We ran DFT-PBEsol on Cu2ZnSnSe4 (I-42m) (-0.75% biaxial strain in the (100) plane) and found that its ΔE vs. the undeformed cell is 0.600 meV atom⁻¹ and its avg. in-plane stress (+ = tension) is -0.530 GPa. We ran DFT (LDA) on rock-salt SnSe (Fm-3m) (-2.4% biaxial strain in the (110) plane) and found that its ΔE vs. the undeformed cell is 12.00 meV atom⁻¹ and its avg. in-plane stress (+ = tension) is -3.041 GPa. We ran PET-OMAD-S (machine-learned potential) on ordered Mg0.25Hg0.25Zn0.5O (P3m1, trigonal) (+4.5% shear strain between [0001] and [1-100]) and found that its ΔE vs. the undeformed cell is 1.629 meV atom⁻¹ and its shear stress component is 0.850 GPa. When Li5NCl2 (R-3m, rhombohedral) (-0.75% uniaxial strain along [1-100]) is calculated with DFT-r2SCAN, the ΔE vs. the undeformed cell is 0.195 meV atom⁻¹ and the uniaxial tensile stress (negative in compression) is -0.625 GPa. When TaW2Mo (P2/m, monoclinic) (+2.25% biaxial strain in the (001) plane, other dimensions held) is calculated with MACE-MPA-0 (machine-learned potential), the ΔE vs. the undeformed cell is 33.64 meV atom⁻¹ and the avg. in-plane stress (+ = tension) is 13.47 GPa. We ran PET-OMAD-S (machine-learned potential) on 2H-Si0.5Ge0.5 (+4.5% biaxial strain in the (0001) plane) and found that its ΔE vs. the undeformed cell is 42.86 meV atom⁻¹ and its avg. in-plane stress (+ = tension) is 6.642 GPa. We ran DFT (LDA) on CaHfO2F2 (R3m, rhombohedral) (-2.4% uniaxial strain along [11-20], other dimensions held) and found that its ΔE vs. the undeformed cell is 6.260 meV atom⁻¹ and its uniaxial tensile stress (negative in compression) is -6.902 GPa. When In6P5As (C222, orthorhombic) (-2.4% biaxial strain in the (001) plane, other dimensions held) is calculated with DFT-r2SCAN, the ΔE vs. the undeformed cell is 14.63 meV atom⁻¹ and the avg. in-plane stress (+ = tension) is -3.936 GPa.